Computed values

r²SCAN+rVV10 run on bare Mo(110), surface Mo atom (bonded to 10 Mo, and to O of the adsorbate; 0.1 Å above the adsorbate-free surface's top heavy atom) beside intact adsorbed NO, coverage 0.89 per nm² finished: minimum Mo–Mo bond length = 2.64 Å, maximum Mo–Mo bond length = 3.18 Å, Mo–O(ads) bond length = 2.24 Å